DFT results

B1 CdO (-2.4% axial strain in the [001] direction) was studied in PET-OMat-S (machine-learned potential), where its E_strained − E_unstrained equals 2.928 meV per atom and its σ (uniaxial, tension positive) equals -2.910 GPa. AlInAsSb (Pmm2) (-1.2% axial strain in the [010] direction) was studied in MACE-MPA-0 (machine-learned potential), where its E_strained − E_unstrained equals 0.821 meV per atom and its σ (uniaxial, tension positive) equals -0.753 GPa. Within vdW-DF3-opt1, Ag2TlBiCl6 (R3) (+2% biaxial strain in the (0001) plane) is found to have an E_strained − E_unstrained of 1.392 meV per atom and a half-trace of the in-plane stress tensor (compression negative) of 0.436 GPa. Within r²SCAN, BiLiS2 (R-3m) (+1.5% isotropic strain within the (0001) plane) is found to have an E_strained − E_unstrained of 3.185 meV per atom and a half-trace of the in-plane stress tensor (compression negative) of 1.631 GPa.